## Pt3Pd6TlCd2 in C2/m
PBEsol results
volume: 15.8 Å³/atom

## W3MoRh2 in Fmm2
r2SCAN results
volume: 15.7 Å³/atom